{"formula": "bare CoSi2(111), ending in a Si-Co-Si trilayer", "case": "surface Co atom (bonded to H and 7 Si; 0.5 Å below the adsorbate-free surface's top heavy atom) beside reacted SiHMe3 (split into C3H9Si (on Co) and H (on Co and Si)), coverage 0.91 per nm²", "xc": "r2SCAN ΔSCF on r2SCAN+rVV10 geometries", "remark": "its lab check passed, but had no case like this; its calibration, in a metal, may not carry over; other products may be lower", "Fermi-referenced Co 2p3/2 XPS binding energy calibrated to a single measured peak [eV]": 778.44}
{"formula": "reconstructed fluorinated wurtzite ZnO(10-10) surface bearing F, after adsorption of 3.0 HF molecules per nm²", "case": "A = 1.34 nm² per surface cell", "xc": "r2SCAN+rVV10", "remark": "a rebuilt layer, which a real surface needn't reach; from a provisional projection", "average F-Zn ICOHP for added F bonded to 3 Zn (at least one of them more than 0.6 Å above the F) [eV]": -1.11, "bond order (ICOBI) averaged over the bonds from added F to its Zn neighbours (3 bonded, one or more over 0.6 Å higher than the F)": 0.11}
{"formula": "h-BN", "case": "interstitial H (H_{i}), at the measured lattice, charge +1, atom: B with 3 N at 1.42 to 1.53 Å, 2.0 Å from the defect", "xc": "HSE06 ΔSCF on r2SCAN geometries", "remark": "such values missed their lab check, which had only other elements", "ΔBE(B 1s) vs. defect-free bulk [eV]": 1.75}
{"formula": "individual Pt atom on a free-standing 1H-TaS2 monolayer in which O occupies one S site of the upper S plane", "xc": "RPBE on rev-vdW-DF2 geometries", "remark": "not checked against measurements", "through-sheet diffusion barrier from above, starting at the landing site [eV]": 2.07, "penetration barrier from below, relative to the landing site [eV]": 2.54, "Eb for penetration through the sheet, from the most stable site [eV]": 2.55}